First-principles data

* C2H6I5SeTa (Cmc2_1): PET-OMat-S+D3(BJ) (machine-learned potential) (remark: without LO-TO splitting) highest optical phonon frequency at Γ 3095 1/cm
* CsNaLiNiO2 (I-4m2): PET-OMat-S (machine-learned potential) (remark: without LO-TO splitting) highest optical phonon frequency at Γ 608 1/cm
* TaSnSe2 (P6_3/mmc): SevenNet-l3i5 (machine-learned potential) (remark: without LO-TO splitting) highest optical phonon frequency at Γ 270 1/cm
* Na3ReH6 (Fm-3m): PET-OMat-S (machine-learned potential) (remark: without LO-TO splitting) highest optical phonon frequency at Γ 2019 1/cm